First-principles data

* gas-phase reaction SiH3(CH2tBu) → SiH2 + neopentane: CCSD(T)//PBE0-D3(BJ) reaction enthalpy ΔHr at T = 298 K 213.9 kJ mol⁻¹
* gas-phase reaction SiH3(NHtBu) → SiH2 + tBuNH2: r2SCAN-D4//PBE0-D3(BJ) (remark: not checked against measurements) reaction enthalpy ΔHr at T = 298 K 288.4 kJ mol⁻¹
* the gas-phase reaction Mn(hfac)2 + H2O → Mn(OH)(hfac) + Hhfac, hfac: hexafluoroacetylacetonato: ωB97M(2)//PBE0-D3(BJ) (remark: not checked against measurements) reaction enthalpy ΔHr at T = 298 K 124.7 kJ mol⁻¹
* the gas-phase reaction HfBr4 + H2O → HfBr3(OH) + HBr: PBE0-D3(BJ) (remark: not checked against measurements) reaction enthalpy ΔHr at T = 298 K 15.7 kJ mol⁻¹, entropy change of the reaction at 298 K and 1 bar 22 J/(mol K)
* metathesis reaction TiCl4 + AlH3 → TiHCl3 + AlH2Cl in the gas phase: PW6B95-D3(BJ)//ωB97X-D3(BJ) (remark: not checked against measurements) enthalpy change of the reaction at 298 K 9.9 kJ mol⁻¹
* gas-phase reaction SiCl(CH3)3 + cyclo[OSiH2OSiH2OSiH2] → Si(CH3)3(OSiH2OSiH2OSiH2Cl), second reactant: a molecular model of a siloxane ring of three Si; surface modeled: silica: PBE0-D3(BJ)//ωB97X-D3(BJ) (remark: not checked against measurements) enthalpy change of the reaction at 298 K -24.9 kJ mol⁻¹
* gas-phase reaction CH3C(CH3)C(CH3)CH3 → CH3C(CH3)CCH3 + CH3: RPBE//PBE0-D3(BJ) (remark: not checked against measurements) reaction enthalpy ΔrH at T = 298 K 351.3 kJ mol⁻¹
* the gas-phase reaction Sr(Me-amd)2 + H2O → Sr(OH)(Me-amd) + HMe-amd, Me-amd: N,N'-dimethylacetamidinato: PBE0-D3(BJ) (remark: not checked against measurements) reaction enthalpy ΔHr at T = 298 K 35.3 kJ mol⁻¹, entropy change of the reaction at 298 K and 1 bar 47 J/(mol K)
* gas-phase reaction ZrCl3(NiPr2) → ZrCl3(NHiPr) + propene: ωB97M-V//PBE0-D3(BJ) (remark: not checked against measurements) reaction enthalpy ΔHr at T = 298 K 80.5 kJ mol⁻¹, Gibbs free energy of reaction at 298 K and 1 bar 22 kJ mol⁻¹, Gibbs free energy of reaction at 500 K and 1 bar -19 kJ mol⁻¹, Gibbs free energy of reaction at 700 K and 1 bar -59 kJ mol⁻¹
* the gas-phase reaction PH2(NHMe) → PH + MeNH2: CCSD(T)//PBE0-D3(BJ) (remark: not checked against measurements) reaction enthalpy ΔHr at T = 298 K 201.0 kJ mol⁻¹
* gas-phase reaction MoO3 → MoO2 + O: r2SCAN+rVV10//PBE0-D3(BJ) (remark: not checked against measurements) reaction enthalpy ΔrH at T = 298 K 596.4 kJ mol⁻¹
* gas-phase reaction AlMe2Cl + HF → AlMe2F + HCl: ωB97M(2)//PBE0-D3(BJ) reaction enthalpy ΔHr at T = 298 K -22.8 kJ mol⁻¹
* gas-phase reaction Si(OCH3)3(CH2CH2CH3) + Si(O)(OSiH3)3 → Si(OCH3)3(CH2CHCH3) + Si(OH)(OSiH3)3, second reactant: a molecular model of a non-bridging oxygen, which is an Si-O radical; surface modeled: silica: ωB97M-V//ωB97X-D3(BJ) (remark: not checked against measurements) enthalpy change of the reaction at 298 K -108.5 kJ mol⁻¹, reaction free energy ΔG at 100 °C and 1 bar -110.6 kJ mol⁻¹, reaction free energy ΔG at 200 °C and 1 bar -111.7 kJ mol⁻¹, reaction free energy ΔG at 300 °C and 1 bar -113.0 kJ mol⁻¹, reaction free energy ΔG at 400 °C and 1 bar -114.6 kJ mol⁻¹
* gas-phase reaction CH3CH(CH3)CHC(CH3)CH3 → Hdmpd + H2, Hdmpd: 2,4-dimethyl-1,3-pentadiene: r2SCAN+rVV10//PBE0-D3(BJ) (remark: not checked against measurements) reaction enthalpy ΔrH at T = 298 K 114.5 kJ mol⁻¹
* gas-phase reaction Al(EtCp)I2 → Al(cyclo[C(CH2)CHCHCHCH])I2 + CH3: ωB97M-V//PBE0-D3(BJ) (remark: not checked against measurements) reaction enthalpy ΔrH at T = 298 K 337.9 kJ mol⁻¹
* gas-phase reaction Al(CH3CH(CH3)O)(CH3)2 + SiH3OH → Al(CH3CH(CH3)O)(OSiH3)(CH3) + CH4, second reactant: a molecular model of a lone silanol, in its smallest model; surface modeled: silica: r2SCAN-D4//ωB97X-D3(BJ) (remark: not checked against measurements) enthalpy change of the reaction at 298 K -170.6 kJ mol⁻¹
* the gas-phase ligand exchange Ti(CH3)Cl3 + BH3 → TiH(CH3)Cl2 + BH2Cl: PBE0-D3(BJ)//ωB97X-D3(BJ) (remark: not checked against measurements) enthalpy change of the reaction at 298 K 90.6 kJ mol⁻¹
* the gas-phase abstraction CuI + CH3 → Cu + CH3I: r2SCAN-D4//ωB97X-D3(BJ) (remark: the same calculation in ωB97M-V missed its lab check on transition metals' reaction enthalpies) enthalpy change of the reaction at 298 K 52.7 kJ mol⁻¹
* metathesis reaction SiF4 + AlH3 → SiHF3 + AlH2F in the gas phase: CCSD(T)//ωB97X-D3(BJ) (remark: not checked against measurements) enthalpy change of the reaction at 298 K -43.8 kJ mol⁻¹
* metathesis reaction HfCl4 + AlH3 → HfHCl3 + AlH2Cl in the gas phase: PW6B95-D3(BJ)//ωB97X-D3(BJ) (remark: not checked against measurements) enthalpy change of the reaction at 298 K 36.3 kJ mol⁻¹
* the gas-phase reaction CoCp(CO)2 + Si(OH)4 → Co(OSi(OH)3)(CO)2 + CpH, second reactant: a molecular model of a silanol, in a model with no Si-H; surface modeled: silica: PBE0-D3(BJ)//ωB97X-D3(BJ) (remark: not checked against measurements; the new group bends back onto the metal, which a surface may not allow) enthalpy change of the reaction at 298 K 94.8 kJ mol⁻¹
* metathesis reaction MoO2Br2 + AlI3 → MoO2BrI + AlBrI2 in the gas phase: r2SCAN-D4//ωB97X-D3(BJ) (remark: not checked against measurements) enthalpy change of the reaction at 298 K -5.6 kJ mol⁻¹
* gas-phase reaction WOF → WF + O: RPBE//PBE0-D3(BJ) (remark: not checked against measurements) reaction enthalpy ΔrH at T = 298 K 754.5 kJ mol⁻¹
* the gas-phase ligand exchange NbBr5 + AlI3 → NbBr4I + AlBrI2: ωB97M-V//ωB97X-D3(BJ) (remark: not checked against measurements) enthalpy change of the reaction at 298 K -1.7 kJ mol⁻¹, reaction free energy ΔG at 100 °C and 1 bar -8.2 kJ mol⁻¹, reaction free energy ΔG at 200 °C and 1 bar -10.0 kJ mol⁻¹, reaction free energy ΔG at 300 °C and 1 bar -11.7 kJ mol⁻¹, reaction free energy ΔG at 400 °C and 1 bar -13.4 kJ mol⁻¹